DFT results

| compound | space group | method | volume per atom [Å³ per atom] |
|---|---|---|---|
| V6BiP | F4132 | DFT (r2SCAN) | 13.9 |
| Cu2Ga5O2N | Cc | DFT (r2SCAN) | 13.7 |
| BeBiP | Pbcm | r2SCAN+rVV10 | 23.0 |
| Sn3Sb2Te6 | R-3m | r2SCAN+rVV10 | 32.2 |